Computed values

## orthorhombic aluminium chromate in Pbcn, temperature: 1000, phases: crystal
DFT-r2SCAN results
DFT-MD volume of the crystalline solid at 1000 K: 11.77 Å3/atom